Calculated properties

Q: What does HSE12s give for the (110) surface of Fe2CoPd3 [P4/mmm] (7.5 Å film)?
A: The calculated band gap is 0.00 eV.

Task: estimate the GGA-PBEsol result for the scandium indium aluminum nitride ScIn3Al3N7 [Cm, #8].
Answer: volume per atom 12.9 Å³/atom

Task: estimate the HSE06 hybrid DFT result for a neutral zinc self-interstitial in BaSrZn2 intermetallic [R3m, #160] (28-atom cell).
Answer: density of electronic states g(E) within roughly 0.4 eV on either side of the Fermi level 0.791 states/eV per atom

Q: What does r2SCAN meta-GGA give for InGaPSb [P3m1, #156]?
A: The lattice parameter a is 4.225 angstrom, the c is 7.091 angstrom, the density is 5.110 g/cm³, the mean NN distance is 2.565 angstrom and the shortest interatomic distance is 2.526 angstrom.

Q: What does r2SCAN meta-GGA give for a magnesium atom occupying a strontium lattice site in cubic perovskite strontium metasilicate (1 in 8)?
A: The lattice parameter a is 3.642 angstrom, the average bond length at the dopant site (12 nearest neighbors) is 2.546 angstrom and the volumetric strain based on volume per atom is -1.310 %.

Q: What does GGA-PBEsol give for GeBi2Sb2Te7 [P-3m1, #164]?
A: The calculated occupied-unoccupied gap is 0.184 eV.

Q: What does r2SCAN meta-GGA give for the (10-10) surface plane of chromium palladium phosphide CrPdP [P-62m, #189] (16.4 Å film)?
A: The work function Φ is 4.36 eV.

Task: estimate the SG4 result for BaPtZn3 intermetallic [I4mm, #107] (remark: doubtful: it includes the strain energy of another functional's geometry).
Answer: formation energy from the elements -0.35 eV per atom

Task: estimate the GGA-PBEsol result for a neutral iodine monovacancy in strontium platinum iodide Sr2PtI [P21/m, #11] (32-atom cell, from the pure elements).
Answer: E_form 3.31 eV

Q: What does r2SCAN meta-GGA give for Sc4Te5Se [C2, #5]?
A: The volume per atom is 29.5 Å³/atom.

Task: estimate the GGA-PBEsol result for the (11-20) surface plane of RuNi3Cu2 intermetallic [P3m1, #156] (5.1 Å film).
Answer: density of electronic states g(E) within roughly 0.2 eV on either side of the Fermi level 1.558 states/eV per atom, spin polarization near the Fermi level -47.26 % and largest local spin magnetic moment μ_spin 0.744 μ_B

Task: estimate the DFT-LDA result for SrZn3 intermetallic [R-3m, #166].
Answer: density of electronic states g(E) within roughly 0.2 eV on either side of the Fermi level 0.497 states/eV per atom and average vF 6.589 10⁵ m/s

Task: estimate the r2SCAN meta-GGA result for the (100) surface plane of Ag2GeS2Te [Imm2, #44] (8.3 Å film).
Answer: ionisation energy 5.65 eV

Q: What does rVV10 give for a 2D sheet of Hf3S2SeTe3 [R3, #146] (4 layers)?
A: The cleavage energy Ecl is 0.41 J/m^2.

Q: What does rVV10 give for SnGeS2Se2 [P21/m, #11]?
A: The calculated band gap is 0.19 eV.

Task: estimate the r2SCAN meta-GGA result for Ca substituting for Sr (site 1 of 2) in Sr2CuGa [R3m] (1 in 14).
Answer: lattice parameter a 4.386 angstrom, c 23.92 angstrom, average bond length at the dopant site (6 nearest neighbors) 3.101 angstrom and volumetric strain based on volume per atom -1.169 %

Q: What does r2SCAN meta-GGA give for the (11-20) surface plane of lead cadmium tin selenide Pb2Cd2SnSe5 [R-3m, #166] (4.2 Å film)?
A: The surface formation energy is 0.18 J/m^2.

Q: What does HISS give for the (110) surface plane of Co2Pt2Cu intermetallic [Imm2, #44] (6.4 Å film) (remark: doubtful: the run may have ended in a false, metastable or unconverged electronic or spin state)?
A: The work function Φ is 4.86 eV.

Q: What does r2SCAN-L give for a neutral niobium monovacancy in Ti2NbSn intermetallic [Fm-3m, #225] (32-atom cell, from the pure elements) (remark: doubtful: it includes the strain energy of another functional's geometry)?
A: The E_form is 0.85 eV.

Task: estimate the r2SCAN meta-GGA result for the (110) surface plane of ZrPtZnIn intermetallic [F-43m, #216] (4.6 Å film).
Answer: surface formation energy 1.16 J/m^2

Q: What does BEEF-vdW give for Sc2Co3Cu4 intermetallic [Fmmm, #69] (remark: doubtful: it includes the strain energy of another functional's geometry)?
A: The formation energy from the elements is -0.22 eV per atom.

Task: estimate the r2SCAN meta-GGA result for the (11-20) surface plane of mercury tin sulfide HgSnS [P3m1, #156] (5.9 Å film).
Answer: ionisation energy 5.00 eV

Task: estimate the HSE06 hybrid DFT result for a cadmium atom occupying an iron lattice site in perovskite strontium ferrate(IV) (1 in 7) (remark: doubtful: it includes the strain energy of another functional's geometry).
Answer: ΔE_sub 3.92 eV

Q: What does PET-MAD-S 1.6 (machine-learned potential) give for Ta3W intermetallic [P4/mmm, #123]?
A: The incompressibility is 158 GPa.